Computed values

Within OFR2, C1 Nb1 Sn1 V1 [P-3m1] is found to have a DOS within ~0.2 eV of E_F of 0.556 states/eV per atom. Within HISS, Ta3 Zn2 Zr1 [Fmm2] is found to have a DOS within ~0.2 eV of E_F of 0.585 states/eV per atom. Ag1 As1 Mg1 [P4/nmm] (cell parameters taken from MgAgSb) was studied in r²SCAN, where its DOS within ~0.2 eV of E_F equals 0.067 states/eV per atom. Within r²SCAN, LaScP2 [P4/mmm] is found to have a DOS within ~0.2 eV of E_F of 0.077 states/eV per atom. Within BEEF-vdW, RhPtCu4 [P4/mmm] is found to have a DOS within ~0.2 eV of E_F of 0.791 states/eV per atom. Within r²SCAN, Ag1 Sb2 [P-3m1] (cell parameters taken from CdSb2) is found to have a DOS within ~0.2 eV of E_F of 0.437 states/eV per atom, an average Fermi velocity of 8.209 10⁵ m/s, a Drude ħω_p (rms average over x, y and z) of 6.084 eV, a Drude plasma frequency for light polarized in the basal plane of 6.338 eV, a c-axis Drude plasma frequency of 5.541 eV and a direction-averaged ρλ of 13.35 10⁻¹⁶ Ω m². Within GGA-PBEsol, Al2 Ga3 N4 P1 [R3m] (biaxial ε_∥ = -1%, (10-10) plane) is found to have a DOS within ~0.2 eV of E_F of 0.067 states/eV per atom, an E(ε) − E(0) of 2.592 meV atom⁻¹ and an average in-plane stress (tensile positive) of -3.344 GPa. Within r2SCAN+SOC, Mo1 Rh1 Ta6 [Cmmm] (cell parameters taken from V6MoRh) is found to have a DOS within ~0.2 eV of E_F of 0.435 states/eV per atom. Within LAK, Ga1 Si1 Zr6 [P-6m2] is found to have a DOS within ~0.2 eV of E_F of 0.538 states/eV per atom. Ni1 Sn1 Zr2 [P21/m] was studied in r2SCAN+rVV10, where its DOS within ~0.2 eV of E_F equals 0.817 states/eV per atom. Within AM05, B1 N3 Sn4 [Pm-3m] is found to have a DOS within ~0.2 eV of E_F of 0.203 states/eV per atom. TaPd2 [Immm] was studied in SCAN+rVV10, where its DOS within ~0.2 eV of E_F equals 0.553 states/eV per atom and its average Fermi velocity equals 5.367 10⁵ m/s.